Simulation summary

DFT-r2SCAN predicts that an O vacancy near the interface, SiO₂ on Si₃N₄ (0.2 Å into the amorphous Si3N4 from interface 1) (remark: one site in one model; one charge is only metastable; the defect moves or rebonds away from this site; the same calculation in HSE06 missed its lab check) has a (+1/0) charge transition level above the a-Si₃N₄ VBM of -1.31 eV.